DFT results

[r²SCAN+D3(BJ)] TaHfVC3 in I4mm: calculated Eg = 0.00 eV
[vdW-DF-cx] Li6AsPS2Se6 in Cm (remark: doubtful): conduction-band effective mass = 0.76 mₑ